At the rev-vdW-DF2 level, ZrTiS3Se (space group Cm) shows a density of electronic states g(E) within roughly 0.4 eV on either side of the Fermi level of 0.220 states/eV per atom.
At the DFT (r2SCAN) level, Au1 Cr1 Pt6 (space group P4/mmm) (AFM stacking of FM (100) layers) shows a magnetic moment per atom of 0.00 μB/atom.